Calculated properties

crystal; space group; theory; electronic density of states near the Fermi level (within about 0.4 eV) [states/eV per atom]
BaSr2InO; P4/mmm; r2SCAN; 0.641